With SCAN, we obtain for Cu3InGa2O6 (C2/m) (remark: doubtful: it includes the strain energy of another functional's geometry) an enthalpy of mixing ΔH$_{mix}$ from the R$\bar{3}$m end members CuGaO$_2$ and CuInO$_2$ of 17.62 meV/atom.